In4As3Sb in P-4m2 was studied in PET-OMAD-S (machine-learned potential), where its shear modulus (Hill average) equals 22.81 GPa, its Young's modulus (Hill average) equals 59.16 GPa, its elastic constant C11 equals 83.59 GPa, its elastic constant C12 equals 23.03 GPa, its elastic constant C13 equals 39.07 GPa and its elastic constant C33 equals 67.41 GPa.

Within rVV10, Pb4Cd2Se5Te in No. 164 is found to have a theoretical smallest direct gap of 0.426 eV.